First-principles data

crystal	system	functional	remark	result
precursor complex in the gas-phase ligand metathesis of Rh(CH$_2$CHCH$_2$)(CO)$_2$ with Zn(C$_2$H$_5$)$_2$ giving Rh(C$_2$H$_5$)(CO)$_2$ and Zn(CH$_2$CHCH$_2$)(C$_2$H$_5$)	singlet	ωB97X-D3(BJ)	-	entropy change from the isolated reactants at 298 K and 1 bar -185.9 J/(mol K); length of the extra rhodium-zinc bond connecting the two reaction partners 2.78 Å; Rh-Zn Mayer bond order (extra bond between the reactants) 0.14; net Hirshfeld charge on the first reactant moiety 0.14 e
SiH3Cl adsorbed on Si-terminated NiSi2(111) precovered with 2.6 dmap per nm²	1.54 nm² cell, dmap: 1-dimethylamino-2-propoxide	rev-vdW-DF2	an adsorbed state may be short-lived	Si–H bond distance in the adsorbate 1.48 Å; Si–Cl bond distance in the adsorbate 2.10 Å
atomic H adsorbed on W(110), with half a layer of O in threefold hollows (2×1)	coverage 0.88 per nm²	r2SCAN+rVV10	-	adsorption-induced deformation energy of the surface 0.04 eV; adsorbate-surface interaction energy E$_{int}$ at the adsorbed geometry -2.92 eV; nonlocal dispersion contribution to the adsorption energy -0.05 eV; adsorption ΔZPE 0.17 eV; top harmonic vibrational wavenumber of the adsorbate 1400 cm⁻¹
breakup of free ZnCl$_2$(CO)⁺ into the CO⁺ fragment ion and its neutral partner ZnCl$_2$	-	ωB97M-V//ωB97X-D3(BJ)	not checked against measurements	fragmentation energy at 0 K 3.70 eV
otherwise hydrogen-terminated Si(001) 2x1 surface	reaction AsH2* + H* → AsH* + H2(g) (elimination from an adsorbed fragment; the group's H leaves with the other site's H, and its As atom bonds to that site) at the two atoms of one dimer (Si-AsH2 and Si-H), 2.36 nm² cell	r2SCAN+rVV10	not checked against measurements	energy change of reaction, final state = separated products 0.93 eV; energy of reaction to the adsorbed products (desorption not included) 0.88 eV; ΔE$_{des}$ of the gaseous product 0.05 eV
the gas-phase dissociation ZnH(SiMe3)⁻ → Zn(SiMe3) + H⁻	-	ωB97M-V//ωB97X-D3(BJ)	not checked against measurements; the ion is at best metastable	fragmentation energy at 0 K 2.30 eV
an isolated pair of neutral Ti and In atoms	lowest electronic state found, relative to the separate atoms	scalar-relativistic PBE0	not checked against measurements	interaction energy at a separation of 1.2 Å 67.47 eV; interaction energy at a separation of 1.3 Å 45.55 eV; interaction energy at a separation of 1.4 Å 30.87 eV; interaction energy at a separation of 1.5 Å 21.03 eV; interaction energy at a separation of 1.6 Å 14.27 eV; interaction energy at a separation of 1.8 Å 6.283 eV
beta-Si$_3$N$_4$	substitutional Os impurity at the Si site, net spin 1 μB at charge -5 and 0 μB at charge -6	DFT-r2SCAN	an unsure charge correction; this method missed its lab check	trap level E$_t$ − E$_v$ (-5/-6) 4.79 eV; trap depth E$_c$ − E$_t$ (-5/-6) 0.20 eV
the reaction CH3CH2CH2* → CH3CH2CH* + H* on Rh(111)	-	rev-vdW-DF2	this method missed its lab check	activation energy from the adsorbed reactant 0.23 eV
amorphous In-Zn mixed oxide with a molar In-to-Zn ratio of 1:3	O atom (bonded to 5 Zn at 1.91 to 2.47 Å), defect-free, quenched sample 3	r2SCAN with semicore states	such values missed their lab check; a learned potential made the glass	¹⁷O NMR quadrupolar coupling parameter C_Q -4.01 MHz
amorphous Al$_2$O$_3$ surface bearing 7.2 OH groups per nm²	reaction [C6H6N]* + Mo(PhEt)2 → [C6H6N]Mo(PhEt)* + PhEt (Mo(PhEt)2 = bis(ethylbenzene)molybdenum) at a full inhibitor layer of aniline (bound by aniline + OH* → C6H6N* + H2O; 4.5 per nm²), 1.11 nm² cell	optB88-vdW//r2SCAN+rVV10	not checked against measurements; one patch of a glass that a learned potential made; the slab has a lower form	adsorbed-product state energy with respect to the isolated reactants 1.16 eV; overall reaction energy, separated reactants to separated products 1.87 eV
amorphous In-Zn oxide (In:Zn = 1:2)	O atom (bonded to 1 In and 3 Zn; 3.27 Å from the defect) at an O vacancy (charge 0; the missing O was bonded to 2 In and 2 Zn; nearest metals Zn at 1.7 Å, In at 1.8 Å, In at 2.1 Å, Zn at 2.9 Å and Zn at 3.5 Å)	LAK on r2SCAN geometries	such values missed their lab check; a learned potential made the glass; it may ionize in a larger cell	¹⁷O NMR quadrupolar coupling parameter C_Q 2.26 MHz
bond cleavage in gaseous SiClI⁻ yielding SiI⁻ and a neutral Cl atom	-	ωB97M-V//ωB97X-D3(BJ)	not checked against measurements	fragmentation energy at 0 K 4.40 eV
gas-phase reaction HfH(OMe)3 → Hf(OMe)3 + H	-	CCSD(T)//PBE0-D3(BJ)	not checked against measurements	BDE at 298 K 334.0 kJ/mol
clean Ru(0001)	reaction C6H9* + H2O → hexyne + OH* at a full inhibitor layer of 3-hexyne (bound by hexyne → C6H9* + ½ H2; 3.2 per nm²), 1.57 nm² cell, gas at 10 Pa	transition-state theory on r2SCAN+rVV10	this method missed its lab check on layers' densities and losses	−k$_B$ d ln k$_{des}$/d(1/T) of the gaseous product at 250 °C 2.74 eV; log10(ν$_{des}$ / s⁻¹) of the gaseous product at 250 °C 19.9; common logarithm of k$_{des}$ in s⁻¹ for the volatile product at 250 °C -6.5
CH3C(O)O adsorbed on Cu(111)	-	r2SCAN+rVV10//rev-vdW-DF2	the same calculation in rev-vdW-DF2 missed its lab check	ΔE$_f$ (vs. CH$_4$(g), H$_2$O(g), H$_2$(g)) 1.74 eV
gas-phase ion-pair formation e⁻ + SnMeCl3 → SnMeCl2⁺ + Cl⁻ + e⁻	-	ωB97M-V//ωB97X-D3(BJ)	not checked against measurements	thermochemical threshold at 0 K 7.99 eV
reaction Pt(cyclo[CH2CH2CHCHCH2CHCHCH])* → Pt* + cyclo[CH2CH2CHCHCH2CHCHCH]* on Si-terminated PtSi(011) (axes b < a < c)	-	harmonic transition-state theory on r2SCAN+rVV10//rev-vdW-DF2	the same calculation in rev-vdW-DF2 missed its lab check on barriers; a much lower path may exist; no saddle, and the path may rise further	log10 k$_{fwd}$ (s⁻¹) at 200 °C 0.2; log10 k$_{fwd}$ (s⁻¹) at 300 °C 2.6; log10 k$_{fwd}$ (s⁻¹) at 400 °C 4.3
bare Ru(0001) versus methylated amorphous SiO2 (a model of SiOCH), with 2.8 Si-CH3 and 1.4 OH per nm²	initial uptake of (1-ethyl-1,4-cyclohexadiene)(ethylbenzene)ruthenium after the inhibitor aniline (100 Pa; a layer with a one-molecule gap in each cell wherever it stays), precursor at 10 Pa	transition-state theory on rev-vdW-DF2//r2SCAN+rVV10 (no better than guessing on published processes)	this method missed its lab check on sticking probabilities; first steps on ideal surfaces, not a film's selectivity; one patch of a glass that a learned potential made; the limits are for a further step that takes 1 s or no time; the slab may have a lower form; this approach missed its lab check on selectivity; uptake on Ru(0001) may be too high; uptake on SiOCH is rough	lower limit of log10 of the uptake-rate ratio Ru(0001)/SiOCH at 150 °C 13.2; lower limit of log10 of the uptake-rate ratio Ru(0001)/SiOCH at 250 °C 11.9; lower limit of log10 of the uptake-rate ratio Ru(0001)/SiOCH at 350 °C 11.0; upper end of the range of log10(rate on Ru(0001) / rate on SiOCH) for uptake at 150 °C 15.8; upper end of the range of log10(rate on Ru(0001) / rate on SiOCH) for uptake at 250 °C 16.6; upper end of the range of log10(rate on Ru(0001) / rate on SiOCH) for uptake at 350 °C 16.4
low-density non-crystalline InGaZnO$_4$ (mass density 4.75 g/cm³)	O atom (bonded to 2 In, 1 Ga and 1 Zn; 3.38 Å from the defect) at interstitial H (charge +1; as a hydroxyl; nearest metals In at 2.6 Å, In at 2.6 Å, In at 3.0 Å, Ga at 3.0 Å and Zn at 3.3 Å)	LAK on r2SCAN geometries	such values missed their lab check; a learned potential made the glass	¹⁷O NMR quadrupolar coupling parameter C_Q 3.13 MHz
gaseous GeF4(PMe3)	name: tetrafluoro(trimethylphosphine)germanium	binary-encounter-Bethe (BEB) theory on Hartree-Fock orbitals with an ωB97M-V threshold	not checked against measurements	total EI cross section (12 eV) 0.177 Å²; total EI cross section (15 eV) 0.585 Å²; total EI cross section (20 eV) 3.03 Å²; total EI cross section (30 eV) 8.52 Å²; total EI cross section (50 eV) 14.1 Å²; total EI cross section (70 eV) 16.0 Å²
unsupported 2-cation-layer (111) slab cleaved from ferroelectric o-HfO$_2$ (Pca21)	polar axis c, with 4 H2O taken up on each face and 1 × (H⁺ taken off on the positive face and H⁺ added on the negative face) per 45 Å² cell	r2SCAN+rVV10	not checked against measurements; the lowest empty level may be a vacuum state; some molecules are loosely bound and turn easily; sensitive to the arrangement of H; the k-mesh can miss a band edge	EA (positive polar face) 1.47 eV; EA of the negatively polarized surface 0.44 eV; calculated energy band gap (counting any surface states) 4.7 eV
Mg/V co-substituted wurtzite AlN with cation-site fractions of 4.17% Mg and 2.08% V	stress-free, one quasi-random Al45Mg2VN48 cell, single domain	r2SCAN+rVV10	-	clamped-ion e33 -0.45 C/m²; e33, ionic part 2.00 C/m²; C33 (clamped-ion) 459 GPa
amorphous Ga-Zn mixed oxide with a molar Ga-to-Zn ratio of 2:1	O atom (bonded to 2 Ga and 1 Zn; 3.38 Å from the defect) at an O vacancy (charge 0; the missing O was bonded to 3 Ga; nearest metals Ga at 1.6 Å, Ga at 1.7 Å, Ga at 2.4 Å, Ga at 2.8 Å and Zn at 3.1 Å)	DFT-r2SCAN	not checked against measurements; a learned potential made the glass; includes a lasting rearrangement of the glass; with the core hole its sign may differ	initial-state chemical shift of the O 1s binding energy from its mean in the defect-free film 0.29 eV; O 1s BE shift (initial state only, same atom, defective minus pristine) 0.09 eV